Task: estimate the PBE0-D3(BJ)/SMD//B3LYP-D4 result for Si-C bond breaking by aqueous F⁻ etchant on SiC or SiCO (both represented by the SiF3-C(SiH3)3 cluster) (3 further explicit waters, etchant at 1 mol/L, associative path) (remark: this method missed its lab check).
Answer: Gibbs free energy of the reactant complex relative to the separated reactants at 25 °C 37.7 kJ/mol, free energy of intermediate 1 (adduct) at 25 °C with respect to the separated reactants -8.1 kJ/mol, free energy of the second transition state (formation of the Si–O bond) relative to the isolated reactants at 25 °C 9.4 kJ/mol, Gibbs free energy of the second intermediate (adduct) relative to the separated reactants at 25 °C 5.8 kJ/mol, relative free energy ΔG of the bond-cleaved intermediate Int3 bearing a new group on the centre at 25 °C (separated reactants taken as zero) 58.0 kJ/mol and ΔG‡ of TS4 measured from the separated reactants at 25 °C (step with 3 H transfers) 58.6 kJ/mol

Task: estimate the DFT (r2SCAN) result for Cl on O's site in amorphous In-Ga-Zn oxide (In:Ga:Zn = 2:1:2) (remark: a learned potential made the glass; not checked against measurements).
Answer: standard deviation across sites of the reaction energy ΔE for V_O (q = +2) + ½Cl2 → filled vacancy (q = +1) at EF = E_CBM 0.49 eV

Task: estimate the HSE06 on r²SCAN geometries result for Mg-doped AlSb (F-43m, 5.4×10²⁰ cm⁻³, 3.12% of Al sites substituted) (periodic array of neutral dopants, at the undoped r2SCAN+rVV10 lattice, no spin-orbit coupling) (remark: not checked against measurements).
Answer: Fermi energy below the valence band edge for jellium doping of the pure host to the same hole density 0.180 eV

Task: estimate the BEEF-vdW on rev-vdW-DF2 geometries result for an ordered monolayer of the amine C18H39N (R-NH2 → RNH2*, R = octadecyl) on pristine (111) facet of Ag (remark: this kind of calculation missed its lab check; at one density or more, not every molecule is bonded to the surface).
Answer: surface coverage that minimizes the energy per molecule (out of 3.97, 4.63 and 5.56) 5.56 molecules/nm²

Q: What does DFT (r2SCAN) give for a Ga atom (with a share of the trapped electrons; neighbours O at 1.85, 1.96 and 1.98 Å; nearest metal In at 2.73 Å; 2.54 Å from the defect) at interstitial H (charge -1; as a hydroxyl; nearest metals Ga at 2.4 Å, Ga at 2.5 Å, Ga at 2.5 Å, In at 2.9 Å and Ga at 3.2 Å) in amorphous oxide of In and Ga in the atomic ratio 1:2 (remark: not checked against measurements; a learned potential made the glass; metals trap two of the electrons, and in HSE06 such forms are almost never as stable as charge +1; without the cell's charged background, about 0.2 eV higher per unit of positive charge; with the core hole its sign may differ)?
A: The ΔEB(Ga 1s, initial state) with respect to the pristine-film Ga average is -0.16 eV and the initial-state Ga 1s core-level shift (CLS) from the same atom's binding energy in the pristine structure is -0.23 eV.

Q: What does DFT-LDA give for a bilayer of BiTeCl (Te-Bi-Cl from the bottom) sliding from AbC AbC to AbC BcA stacking (sites lettered from the bottom, anions in capitals) (remark: not checked against measurements)?
A: The peak interlayer shear stress out of AbC AbC stacking is 356 MPa.

Task: estimate the r²SCAN on HSE06 geometries result for substitutional scandium on the hafnium site in hafnon (HfSiO4) (charge 0, spin 1/2, about C1 symmetry, nucleus: Si with 4 O at 1.59 to 1.67 Å, 1.67 Å from the atom with the most spin) (remark: a lower, rearranged state exists; the isotropic part lacks core polarization).
Answer: isotropic part of the ²⁹Si hyperfine tensor 23.3 MHz and silicon-29 dipolar hyperfine coupling constant (A∥ − A_iso)/2 -0.46 MHz

Task: estimate the r²SCAN ΔSCF on HSE06 geometries result for a C atom (bonded to 4 Si at 1.77 to 1.87 Å; 2.8 Å from the defect's centre; 1.6 Å into the 4H-SiC from the interface at the Si face (0001) of 4H-SiC) at interstitial H (charge +1; 1.1 Å into the amorphous SiO2 from the interface at the Si face (0001) of 4H-SiC) in a stack of SiO2 on the {0001} faces of 4H-SiC (remark: atoms' shifts narrowly missed their lab check; one small model of the interface).
Answer: C 1s core-level shift (CLS) referenced to the same atom in the defect-free cell 1.58 eV

Task: estimate the DFT (PBEsol) result for Ni3Sn4 [C2/m] (remark: not checked against measurements).
Answer: AFS (sum of spin-up and spin-down) 22.1 Å⁻², average Fermi velocity 6.83 ×10⁵ m/s and Fermi-level DOS per atom 0.385 states/(eV atom)

Task: estimate the HSE06 on r²SCAN geometries result for an extra Hf atom in hydrogenated amorphous silicon nitride (SiN:H) with 20% H (charge +2, Fermi level at mid-gap, mean over cells' lowest sites) (remark: not checked against measurements; the glass is a bond-switching model).
Answer: solution energy (atomic Hf reference) -5.59 eV

Q: What does DFT (r2SCAN) give for F at an interstitial site in amorphous Ga-Zn oxide (Ga:Zn = 1:2 at. ratio) (mean over sites) (remark: a learned potential made the glass; not checked against measurements; a lower hop is often missed; one hop doesn't show how mobile it is)?
A: The minimum migration barrier for a single F hop in the -1 charge state is 0.86 eV.

Q: What does hybrid DFT (HSE06) give for a tantalum–aluminum defect pair (Ta_Hf–Al_Hf) in ferroelectric orthorhombic HfO2 (charge -1, spin 1/2, about C1 symmetry, nucleus: Al with 6 O at 1.89 to 2.10 Å, part of the defect, 3.73 Å from the atom with the most spin) (remark: the electron may be partly the host's own; the isotropic part lacks core polarization)?
A: The aluminum-27 A-tensor principal value closest to zero is -0.21 MHz, the intermediate-magnitude principal component of A(²⁷Al) is -0.27 MHz and the aluminum-27 A-tensor principal value with the largest magnitude is 0.90 MHz.